Relaxed structures from a DFT study of a free-standing (100) film of 6 cation layers cut from α-PbO2-type (Pbcn) GeO2; indexed on a 4.3 × 5.3 × 4.8 Å cell, with 1 H2O taken up on each face per 25 Å² cell

They can include metastable forms, forms that only their symmetry keeps from distorting, and reference structures, such as a clean host or a free molecule. Many lattices were held, and may come from another functional. Learned potentials proposed many of the starting structures, and made any amorphous part.

A film (12 Ge, 4 H and 26 O atoms), relaxed in r2SCAN+rVV10:
42
Lattice="4.773 0 0 0 5.3237 0 0 0 28.3" pbc="T T F"
H 2.251 1.7 7.007
O 2.98 2.072 7.523
H 2.998 3.749 7.646
O 0.301 0.325 7.722
O 2.601 4.656 7.748
Ge 3.62 0.821 8.638
Ge 1.185 4.661 8.922
O 2.037 0.682 9.783
O 4.331 4.68 9.81
O 4.404 2.065 9.856
O 1.964 3.291 9.914
Ge 1.158 1.853 10.917
Ge 3.551 3.475 10.93
O 2.745 2.065 11.916
O 0.351 3.252 11.938
O 0.354 0.603 12.062
O 2.733 4.718 12.077
Ge 3.556 0.834 13.068
Ge 1.169 4.489 13.077
O 1.981 0.608 14.071
O 4.37 4.721 14.071
O 4.367 2.052 14.229
O 1.983 3.262 14.229
Ge 1.17 1.826 15.232
Ge 3.556 3.495 15.223
O 2.74 2.057 16.239
O 0.346 3.265 16.224
O 0.359 0.595 16.385
O 2.738 4.732 16.362
Ge 3.544 0.807 17.384
Ge 1.164 4.508 17.371
O 2.017 0.595 18.444
O 4.351 4.692 18.387
O 4.423 1.977 18.517
O 1.944 3.303 18.491
Ge 3.572 3.323 19.379
Ge 1.234 1.839 19.662
O 2.687 2.335 20.578
O 0.215 3.328 20.552
H 0.612 4.234 20.654
O 0.594 0.588 20.777
H 4.637 0.959 21.293
